Simulation summary

## copper oxide Cu2O in Fd-3m
HSE06 hybrid DFT results
remark: doubtful: it includes the strain energy of another functional's geometry
ΔE relative to Pn-3m: 72.38 meV atom⁻¹